Simulation summary

Calculations on Lu3ScO6 [R-3] with DFT (r2SCAN) yield a density ρ of 8.27 g/cm3, an energy above the lowest-energy combination of other phases of -1 meV atom⁻¹ and an atomisation energy per atom of 7.27 eV/atom. Calculations on Na2Mn3O7 [P-1] with r²SCAN+U yield a density ρ of 3.91 g/cm3 and an energy above the lowest-energy combination of other phases of -57 meV atom⁻¹. With r²SCAN+rVV10, we obtain for Sr3P2H4 [R-3m] a density ρ of 3.08 g/cm3, an energy above the lowest-energy combination of other phases of 51 meV atom⁻¹ and an atomisation energy per atom of 3.26 eV/atom. With DFT (r2SCAN), we obtain for Nb [Pmma] a density ρ of 8.52 g/cm3, an energy above the lowest-energy combination of other phases of 36 meV atom⁻¹, an atomisation energy per atom of 6.40 eV/atom and an electronic density of states at the Fermi level N(EF) of 1.17 per eV per atom. Measurements on Nb (Im-3m) find a cohesive energy of 175 kcal/mol, or 7.59 eV per atom (298 K). Measurements on Nb (cubic, Im-3m) find a density of 8.57 g/cm³ (298 K). With DFT (r2SCAN), we obtain for In2Zr8N9 [R-3m] a density ρ of 6.94 g/cm3, an energy above the lowest-energy combination of other phases of 36 meV atom⁻¹, an atomisation energy per atom of 6.58 eV/atom and an electronic density of states at the Fermi level N(EF) of 0.25 per eV per atom. Calculations on monoclinic CuO [C2/c] with r²SCAN+U+rVV10 yield a density ρ of 6.42 g/cm3 and an energy above the lowest-energy combination of other phases of 5 meV atom⁻¹. Experiment gives it a density of 6.5 g/cm³ (tenorite, mineral specific gravity). With r²SCAN+rVV10, we obtain for CsYTe4 [P4/nbm] a density ρ of 5.48 g/cm3, an energy above the lowest-energy combination of other phases of -11 meV atom⁻¹ and an atomisation energy per atom of 3.64 eV/atom. With DFT (r2SCAN), we obtain for Zr2TiO6 [P321] a density ρ of 5.11 g/cm3, an energy above the lowest-energy combination of other phases of 35 meV atom⁻¹ and an atomisation energy per atom of 7.25 eV/atom. Calculations on HfTiTe [P4/nmm] with optB86b-vdW yield a density ρ of 8.70 g/cm3, an energy above the lowest-energy combination of other phases of 46 meV atom⁻¹ and an electronic density of states at the Fermi level N(EF) of 0.65 per eV per atom. Calculations on Sc2TaS6 [R-3] with r²SCAN+D4 yield a density ρ of 4.03 g/cm3, an energy above the lowest-energy combination of other phases of 113 meV atom⁻¹ and an electronic density of states at the Fermi level N(EF) of 0.38 per eV per atom. Calculations on LiNbO3-type LiTaO3 with DFT (r2SCAN) yield a density ρ of 7.45 g/cm3, an energy above the lowest-energy combination of other phases of -38 meV atom⁻¹ and an atomisation energy per atom of 6.53 eV/atom. Experimentally, LiTaO3 (R3c) has a density of 7450 kg/m³, or 7.45 g/cm³ (single crystal, trigonal 3m). Calculations on ReSi [P213] with DFT-PBEsol yield a density ρ of 13.21 g/cm3, an energy above the lowest-energy combination of other phases of 50 meV atom⁻¹ and an electronic density of states at the Fermi level N(EF) of 0.65 per eV per atom. When it is measured, the density is 13.04 g/cm³ (X-ray). With DFT (r2SCAN), we obtain for A-type Y2O3 [P-3m1] (treated as non-magnetic) a density ρ of 5.54 g/cm3 and an atomisation energy per atom of 7.17 eV/atom. Experimentally, Y2O3 (cubic, Ia-3) has a density of 5.03 g/cm³ (X-ray density) and a cohesive energy of 7.2726 eV per atom (0 K). Calculations on La2Si2O7 [C2/m] with DFT (r2SCAN) yield a density ρ of 4.58 g/cm3, an energy above the lowest-energy combination of other phases of 62 meV atom⁻¹ and an atomisation energy per atom of 6.80 eV/atom. Experiment gives La2Si2O7 (type G (pseudo-orthorhombic, P21/n), P21/c) a density of 4.71 g/cm³ (powder, X-ray density). Calculations on RhZnAl2 [I4/mmm] with DFT (r2SCAN) yield a density ρ of 6.67 g/cm3, an atomisation energy per atom of 4.07 eV/atom and an electronic density of states at the Fermi level N(EF) of 0.215 per eV per atom. With r²SCAN+rVV10, we obtain for Rb8PbBr7 [P-43m] a density ρ of 3.70 g/cm3, an energy above the lowest-energy combination of other phases of 19 meV atom⁻¹ and an atomisation energy per atom of 3.02 eV/atom. Calculations on Li2Mg22N7F25 [Amm2] with r²SCAN+rVV10 yield a density ρ of 3.17 g/cm3, an energy above the lowest-energy combination of other phases of 35 meV atom⁻¹ and an atomisation energy per atom of 4.67 eV/atom. With DFT (r2SCAN), we obtain for CaTh(AsO4)2 [I-4m2] a density ρ of 5.45 g/cm3 and an atomisation energy per atom of 5.55 eV/atom. Experimentally, Ca0.5Th0.5AsO4 (alloy, zircon, I41/amd) has a density of 5.479 g/cm³ (directly measured density). Calculations on ScSi [Cmcm] with DFT (r2SCAN) yield a density ρ of 3.35 g/cm3, an energy above the lowest-energy combination of other phases of 36 meV atom⁻¹, an atomisation energy per atom of 5.18 eV/atom and an electronic density of states at the Fermi level N(EF) of 0.49 per eV per atom. Experimentally, ScSi (CrB type, Cmcm) has a density of 3.36 g/cm³. With DFT (r2SCAN), we obtain for Sr2LaSc4Sb4S3 [I4/mmm] a density ρ of 4.91 g/cm3, an energy above the lowest-energy combination of other phases of 62 meV atom⁻¹, an atomisation energy per atom of 4.70 eV/atom and an electronic density of states at the Fermi level N(EF) of 0.16 per eV per atom. Calculations on BaSrCuSF3 [P4/nmm] with DFT (r2SCAN) yield a density ρ of 5.04 g/cm3, an energy above the lowest-energy combination of other phases of -1 meV atom⁻¹ and an atomisation energy per atom of 5.02 eV/atom. Calculations on Cs2TiGeO5 [R3] with DFT (r2SCAN) yield a density ρ of 3.77 g/cm3, an energy above the lowest-energy combination of other phases of 23 meV atom⁻¹ and an atomisation energy per atom of 5.07 eV/atom. Calculations on (NH4)2Cd(NH3)2(C2O4)Cl2 [P-1] with r²SCAN+rVV10 yield a density ρ of 1.72 g/cm3, an energy above the lowest-energy combination of other phases of 58 meV atom⁻¹ and an atomisation energy per atom of 3.81 eV/atom. Calculations on SmAlO3 perovskite with DFT (r2SCAN) yield a density ρ of 7.17 g/cm3 and an energy above the lowest-energy combination of other phases of -39 meV atom⁻¹. Measurements on it find a density of 7.18 g/cm³ (perovskite).